Computed values

r²SCAN run on SrInGa [Imm2] finished: R(450 nm) = 63 %, R(550 nm) = 62 %, R(633 nm) = 56 %, R(650 nm) = 56 %
r²SCAN run on Mg2In5Ga2 [P-1] finished: R(450 nm) = 84 %, R(550 nm) = 84 %, R(633 nm) = 84 %, R(650 nm) = 84 %
r²SCAN run on Y2Pd6Si [R-3m] finished: R(450 nm) = 52 %, R(550 nm) = 57 %, R(633 nm) = 54 %, R(650 nm) = 53 %
r²SCAN run on Y4Ag2InAl [R-3m] finished: R(450 nm) = 46 %, R(550 nm) = 45 %, R(633 nm) = 50 %, R(650 nm) = 52 %
r²SCAN run on Zr3NiPt2ZnGa2 [Amm2] finished: R(450 nm) = 52 %, R(550 nm) = 53 %, R(633 nm) = 58 %, R(650 nm) = 58 %
r²SCAN run on Pt5Zn [C2/m] finished: R(450 nm) = 65 %, R(550 nm) = 70 %, R(633 nm) = 74 %, R(650 nm) = 74 %
r²SCAN run on U2SnN2 [I4/mmm] finished: R(450 nm) = 41 %, R(550 nm) = 45 %, R(633 nm) = 48 %, R(650 nm) = 47 %
r²SCAN run on Ta2Nb3Ru2 [C2/m] finished: R(450 nm) = 60 %, R(550 nm) = 61 %, R(633 nm) = 64 %, R(650 nm) = 64 %